First-principles data

Compound & Symmetry & Theory & Result \\
\hline
Ti2Zn5Al & Pbam & r2SCAN meta-GGA & interband ε_2 at 0.5 eV 44; interband ε_2 at 0.75 eV 30; interband ε_2 at 1 eV 29; interband ε_2 at 1.25 eV 20; interband ε_2 at 1.5 eV 17; interband ε_2 at 2 eV 16 \\
AlZn₂Ta & P4/mmm & r2SCAN meta-GGA & interband ε_2 at 3 eV 15; interband ε_2 at 5 eV 13 \\
In₅Pd₂Hf₄ & P2/m & r2SCAN meta-GGA & interband ε_2 at 3 eV 15; interband ε_2 at 5 eV 10 \\
VGe2 & I4/mcm & r2SCAN meta-GGA & interband ε_2 at 3 eV 25; interband ε_2 at 5 eV 14 \\
Cd₃Nb & Pm3̄m & r2SCAN meta-GGA & interband ε_2 at 0.5 eV 16; interband ε_2 at 0.75 eV 23; interband ε_2 at 1 eV 20; interband ε_2 at 1.25 eV 16; interband ε_2 at 1.5 eV 14; interband ε_2 at 2 eV 13 \\
Al₃Zr₄C₆ & P6₃/mmc & r2SCAN meta-GGA & interband ε_2 at 0.5 eV 0.00; interband ε_2 at 0.75 eV 0.15; interband ε_2 at 1 eV 15; interband ε_2 at 1.25 eV 18; interband ε_2 at 1.5 eV 10; interband ε_2 at 2 eV 6.5 \\
Rh₅BaP₂ & Immm & r2SCAN meta-GGA & interband ε_2 at 3 eV 14; interband ε_2 at 5 eV 5.7 \\
Ir₂RhLaB₂ & Cmmm & r2SCAN meta-GGA & interband ε_2 at 3 eV 15; interband ε_2 at 5 eV 9.1 \\
Ca9In4N & I4/m & r2SCAN meta-GGA & interband ε_2 at 0.5 eV 40; interband ε_2 at 0.75 eV 39; interband ε_2 at 1 eV 33; interband ε_2 at 1.25 eV 19; interband ε_2 at 1.5 eV 16; interband ε_2 at 2 eV 8.1 \\
Pd2Pt7GaSb2 & Cmmm & r2SCAN meta-GGA & interband ε_2 at 0.5 eV 53; interband ε_2 at 0.75 eV 41; interband ε_2 at 1 eV 38; interband ε_2 at 1.25 eV 38; interband ε_2 at 1.5 eV 43; interband ε_2 at 2 eV 31 \\
Pt3AuB & R-3m & r2SCAN meta-GGA & interband ε_2 at 3 eV 12; interband ε_2 at 5 eV 7.3 \\
Zn₅Pd₂Mg & Pbam & r2SCAN meta-GGA & interband ε_2 at 0.5 eV 74; interband ε_2 at 0.75 eV 34; interband ε_2 at 1 eV 14; interband ε_2 at 1.25 eV 6.3; interband ε_2 at 1.5 eV 4.8; interband ε_2 at 2 eV 9.3 \\